First-principles data

When hexagonal VB₂ (temperature: 1600) is calculated with PET-MAD, by classical dynamics at 300 K, the linear thermal expansion at 300 K in dynamics under a universal potential is 11.1 10⁻⁶/K.
We ran DFT (r2SCAN) on Y₂Si₂Sb in No. 166 and found that its energy of formation is -0.86 eV per atom.
When Sr4GeSi3O8(OH)8 in P2 is calculated with DFT (r2SCAN), the volume is 11.0 Å³ per atom.
When SnGa₂MgLi₄O₈ in No. 96 is calculated with DFT (r2SCAN), the energy of formation is -2.22 eV per atom.
We ran DFT (r2SCAN) on LaBa₄O₅ in No. 79 and found that its density is 6.29 g/cm³, its energy above competing phases is 28 meV/atom, its cohesive energy is 5.46 eV/atom and its states at Fermi level is 0.21 per eV per atom.
We ran hybrid DFT (HSE06) on InBa₃KAs₂Te₂ in No. 10 and found that its calculated band gap is 1.52 eV.
We ran DFT (r2SCAN) on WHf₂MgC₄ in No. 160 and found that its energy of formation is -0.31 eV per atom.
We ran r²SCAN+rVV10 on InLa₂Ge₂ in No. 127 and found that its shear modulus is 37 GPa and its Young's modulus is 92 GPa.
When a (0001)-oriented Pt₂Ru₃ surface in No. 160 (sites: 2) is calculated with RPA, on RPBE's structures, the adsorption energy of H in the RPA is -0.24 eV, the adsorption energy of CO in the RPA is -0.99 eV and the adsorption energy of H less that of CO in the RPA is 0.76 eV.
We ran DFT-PBEsol on Cu₂RhTh₂ in No. 63 and found that its shear modulus is 27 GPa and its Young's modulus is 75 GPa.
When MgLi₂SiTe₂Se₂ in No. 31 is calculated with r²SCAN+rVV10, the calculated band gap is 1.57 eV.
When ZnCo2N2 in P-3m1 is calculated with DFT (r2SCAN), the bulk modulus is 214 GPa.